DFT results

According to ωB97M-V//ωB97X-D3(BJ), the gas-phase DEA pathway of PtBr₂(CO) with PtBr₂⁻ as the ionic fragment and CO as the neutral fragment (remark: not checked against measurements) has a thermochemical threshold Eth(0 K) of -2.14 eV.
According to r2SCAN-D4//ωB97X-D3(BJ), electron-impact ion-pair formation from gas-phase WH₂F₂ giving WHF₂⁺ and H⁻ (remark: not checked against measurements; a ground state's spin is unsure) has a thermochemical threshold Eth(0 K) of 10.45 eV.
At the B2GP-PLYP-D3(BJ)//ωB97X-D3(BJ) level, the gas-phase dissociative ionization e⁻ + LiBr → Li + Br⁺ + 2 e⁻ (remark: not checked against measurements) shows a thermochemical threshold Eth(0 K) of 15.80 eV.
According to ωB97M-V//ωB97X-D3(BJ), the gas-phase dissociative ionization e⁻ + iPr-fmd → (CH3)2CHNCNCH(CH3)2⁺ + H + 2 e⁻ (parent molecule: the neutral radical of the N,N'-diisopropylformamidinato ligand) (remark: not checked against measurements) has a thermochemical threshold Eth(0 K) of 9.77 eV.
According to PBE0-D3(BJ)//ωB97X-D3(BJ), electron-impact ion-pair formation from gas-phase PtOBr₂ giving PtOBr⁺ and Br⁻ (remark: not checked against measurements; a ground state's spin is unsure) has a thermochemical threshold Eth(0 K) of 8.71 eV.
At the ωB97M-V//ωB97X-D3(BJ) level, the gas-phase dissociative electron attachment e⁻ + AlMe2(NMe3) → AlMe(NMe3) + CH3⁻ (remark: not checked against measurements) shows a thermochemical threshold Eth(0 K) of 2.15 eV.
At the B2GP-PLYP-D3(BJ)//ωB97X-D3(BJ) level, the gas-phase dissociative ionization e⁻ + SiMe(OSiH3) → SiMe + SiH3O⁺ (rearranged) + 2 e⁻ (remark: not checked against measurements) shows a thermochemical threshold Eth(0 K) of 11.54 eV.
According to PBE0-D3(BJ)//ωB97X-D3(BJ), the gas-phase dissociative ionization e⁻ + InH2(NH3) → InH2 + NH3⁺ + 2 e⁻ (remark: not checked against measurements) has a thermochemical threshold Eth(0 K) of 10.61 eV.
According to r2SCAN-D4//ωB97X-D3(BJ), the electron-induced loss of a singly charged iodine cation from gas-phase CFClI₂ leaving neutral CFClI and 2 free electrons has a thermochemical threshold Eth(0 K) of 12.04 eV.
At the CCSD(T)//ωB97X-D3(BJ) level, the gas-phase dissociative ionization e⁻ + GeCl2(NCMe) → GeCl2⁺ + MeCN + 2 e⁻ (NCMe: acetonitrile) (remark: not checked against measurements) shows a thermochemical threshold Eth(0 K) of 10.61 eV.
At the CCSD(T)//ωB97X-D3(BJ) level, the gas-phase dissociative electron attachment e⁻ + dmp → (CH3)2NCH2CHCH2 + H⁻ (parent molecule: 3-dimethylaminopropyl radical) (remark: not checked against measurements) shows a thermochemical threshold Eth(0 K) of 0.65 eV.
According to ωB97M-V//ωB97X-D3(BJ), SiI⁺ formation from gas-phase SiHI (e⁻ + SiHI → SiI⁺ + H + 2e⁻) (remark: not checked against measurements) has a thermochemical threshold Eth(0 K) of 10.18 eV.
According to B2GP-PLYP-D3(BJ)//ωB97X-D3(BJ), the reaction MgFCl(g) + e⁻ → MgF⁻(g) + Cl(g) (remark: not checked against measurements) has a thermochemical threshold Eth(0 K) of 3.38 eV.
According to ωB97M-V//ωB97X-D3(BJ), the reaction SiCl(NH₂)(g) + e⁻ → Si(NH₂)⁻(g) + Cl(g) (remark: not checked against measurements; a ground state's spin is unsure) has a thermochemical threshold Eth(0 K) of 4.68 eV.
At the r2SCAN-D4//ωB97X-D3(BJ) level, the gas-phase dissociative electron attachment e⁻ + SnCl2Br → SnCl2⁻ + Br (remark: not checked against measurements) shows a thermochemical threshold Eth(0 K) of -0.11 eV.
At the PBE0-D3(BJ)//ωB97X-D3(BJ) level, the gas-phase dissociative ionization e⁻ + CuCp(thf) → Cu(thf) + Cp⁺ + 2 e⁻ (thf: tetrahydrofuran) (remark: not checked against measurements) shows a thermochemical threshold Eth(0 K) of 11.20 eV.